First-principles data

Compound  Space group  Case  Functional  Remark  Result
Sc₃AgAl₂  P4/mmm  lattice fixed to that of Sc₃CuAl₂  HSE06  -  average DOS within approximately ±0.2 eV of the Fermi level 0.446 states/eV per atom
Sc₂P  P4/nmm  lattice fixed to that of Sc₂As  BEEF-vdW  -  average DOS within approximately ±0.2 eV of the Fermi level 0.840 states/eV per atom
Al2InGa  P4/mmm  -  LDA  doubtful  average DOS within approximately ±0.2 eV of the Fermi level 0.400 states/eV per atom; ⟨vF⟩ 11.80 10⁵ m/s
ZrRuAg2  P4/mmm  -  PBEsol  -  average DOS within approximately ±0.2 eV of the Fermi level 0.143 states/eV per atom; Hill shear modulus 74.43 GPa; E_Hill 194.4 GPa; C11 247.5 GPa; C12 177.0 GPa; C13 110.1 GPa
Ca₃CoC₄  C2/m  biaxial ε∥ = +1%, (100) plane  HSE06  -  average DOS within approximately ±0.2 eV of the Fermi level 0.205 states/eV per atom
Pt₇Zn  Fm-3m  -  optB86b-vdW  doubtful  average DOS within approximately ±0.2 eV of the Fermi level 1.074 states/eV per atom
Mo6GaSi  Pm-3  -  HSE06  -  average DOS within approximately ±0.2 eV of the Fermi level 0.364 states/eV per atom
Al5P2As2Bi  R3m  -1.5% biaxial strain in the (0001) plane, other dimensions held  PBEsol  -  average DOS within approximately ±0.2 eV of the Fermi level 0.098 states/eV per atom; energy difference ΔE with respect to the unstrained lattice 5.423 meV atom⁻¹; mean biaxial stress (tension positive) -2.505 GPa
YRu2P2  I4/mmm  -  PBEsol  -  average DOS within approximately ±0.2 eV of the Fermi level 0.384 states/eV per atom
ScSbSe  P4/nmm  +3% uniaxial strain along [001]  LDA  -  average DOS within approximately ±0.2 eV of the Fermi level 0.387 states/eV per atom; energy difference ΔE with respect to the unstrained lattice 7.118 meV atom⁻¹; axial stress under uniaxial loading (tensile positive) 3.197 GPa
In₃AsSb₂  P3m1  -  PBEsol  -  average DOS within approximately ±0.2 eV of the Fermi level 0.048 states/eV per atom
Ta₃Nb₅Au₂  Amm2  under an applied pressure of 8 GPa  N12  -  average DOS within approximately ±0.2 eV of the Fermi level 0.856 states/eV per atom